triclinic Be$_3$P$_4$O$_{13}$ in No. 1 was studied in G0W0@r²SCAN, where its calculated direct bandgap E$_g$,dir (G0W0 with SOC) equals 9.89 eV and its calculated offset of the smallest direct gap above the band gap in G0W0 with SOC equals 0.00 eV. Within G0W0@r²SCAN (with r²SCAN's spin-orbit coupling added), orthorhombic RbF·H$_2$O in No. 62 is found to have a calculated direct bandgap E$_g$,dir (G0W0 with SOC) of 10.00 eV and a calculated offset of the smallest direct gap above the band gap in G0W0 with SOC of 0.02 eV. Within G0W0@r²SCAN (with r²SCAN's spin-orbit coupling added), scheelite-type RbIO$_4$ is found to have a calculated direct bandgap E$_g$,dir (G0W0 with SOC) of 6.08 eV and a calculated offset of the smallest direct gap above the band gap in G0W0 with SOC of 0.00 eV. tetragonal CsAuF$_4$ in No. 140 was studied in G0W0@r²SCAN (with r²SCAN's spin-orbit coupling added), where its calculated direct bandgap E$_g$,dir (G0W0 with SOC) equals 7.00 eV and its calculated offset of the smallest direct gap above the band gap in G0W0 with SOC equals 0.00 eV. rhombohedral KMgBe$_3$F$_9$ in No. 146 was studied in G0W0@r²SCAN (without spin-orbit coupling, for such light atoms), where its calculated direct bandgap E$_g$,dir (G0W0 with SOC) equals 12.86 eV and its calculated offset of the smallest direct gap above the band gap in G0W0 with SOC equals 0.05 eV. Within G0W0@r²SCAN (with r²SCAN's spin-orbit coupling added), rhombohedral KIF$_6$ in No. 146 is found to have a calculated direct bandgap E$_g$,dir (G0W0 with SOC) of 8.10 eV and a calculated offset of the smallest direct gap above the band gap in G0W0 with SOC of 0.17 eV. Within G0W0@r²SCAN (with r²SCAN's spin-orbit coupling added), trigonal SbTeI in No. 156 is found to have a calculated direct bandgap E$_g$,dir (G0W0 with SOC) of 0.91 eV and a calculated offset of the smallest direct gap above the band gap in G0W0 with SOC of 0.02 eV. double perovskite Ba$_2$MgTeO$_6$ was studied in G0W0@r²SCAN (with r²SCAN's spin-orbit coupling added), where its calculated direct bandgap E$_g$,dir (G0W0 with SOC) equals 4.73 eV and its calculated offset of the smallest direct gap above the band gap in G0W0 with SOC equals 0.00 eV. Within G0W0@r²SCAN (with r²SCAN's spin-orbit coupling added), monoclinic Ba$_2$GeSe$_4$ in No. 11 is found to have a calculated direct bandgap E$_g$,dir (G0W0 with SOC) of 2.89 eV and a calculated offset of the smallest direct gap above the band gap in G0W0 with SOC of 0.00 eV. Within G0W0@r²SCAN (with r²SCAN's spin-orbit coupling added), IrSeI in F-43m is found to have a calculated direct bandgap E$_g$,dir (G0W0 with SOC) of 1.66 eV and a calculated offset of the smallest direct gap above the band gap in G0W0 with SOC of 0.00 eV. monoclinic SrSO$_4$·2H$_2$O in No. 15 was studied in G0W0@r²SCAN (with r²SCAN's spin-orbit coupling added), where its calculated direct bandgap E$_g$,dir (G0W0 with SOC) equals 9.44 eV and its calculated offset of the smallest direct gap above the band gap in G0W0 with SOC equals 0.00 eV. Within G0W0@r²SCAN (with r²SCAN's spin-orbit coupling added), CsBiO2 in C2/c is found to have a calculated direct bandgap E$_g$,dir (G0W0 with SOC) of 3.98 eV and a calculated offset of the smallest direct gap above the band gap in G0W0 with SOC of 0.01 eV. Within G0W0@r²SCAN (with r²SCAN's spin-orbit coupling added), orthorhombic TlAtF$_6$ in No. 67 is found to have a calculated direct bandgap E$_g$,dir (G0W0 with SOC) of 4.74 eV and a calculated offset of the smallest direct gap above the band gap in G0W0 with SOC of 0.05 eV. KBi3O4F2 in Cm was studied in G0W0@r²SCAN (with r²SCAN's spin-orbit coupling added), where its calculated direct bandgap E$_g$,dir (G0W0 with SOC) equals 3.93 eV and its calculated offset of the smallest direct gap above the band gap in G0W0 with SOC equals 0.37 eV. Within G0W0@r²SCAN (with r²SCAN's spin-orbit coupling added), CsCl-type CsF is found to have a calculated direct bandgap E$_g$,dir (G0W0 with SOC) of 9.81 eV and a calculated offset of the smallest direct gap above the band gap in G0W0 with SOC of 0.00 eV. Ca3TeO6 in P21/c was studied in G0W0@r²SCAN (with r²SCAN's spin-orbit coupling added), where its calculated direct bandgap E$_g$,dir (G0W0 with SOC) equals 6.65 eV and its calculated offset of the smallest direct gap above the band gap in G0W0 with SOC equals 0.31 eV. Within G0W0@r²SCAN (with r²SCAN's spin-orbit coupling added), vacancy-ordered double perovskite K$_2$PdCl$_6$ is found to have a calculated direct bandgap E$_g$,dir (G0W0 with SOC) of 3.30 eV and a calculated offset of the smallest direct gap above the band gap in G0W0 with SOC of 0.04 eV. tetragonal BaLa$_2$Se$_4$ in No. 122 was studied in G0W0@r²SCAN (with r²SCAN's spin-orbit coupling added), where its calculated direct bandgap E$_g$,dir (G0W0 with SOC) equals 3.00 eV and its calculated offset of the smallest direct gap above the band gap in G0W0 with SOC equals 0.00 eV. Sn2SeS3 in Pm was studied in G0W0@r²SCAN (with r²SCAN's spin-orbit coupling added), where its calculated direct bandgap E$_g$,dir (G0W0 with SOC) equals 2.09 eV and its calculated offset of the smallest direct gap above the band gap in G0W0 with SOC equals 0.11 eV.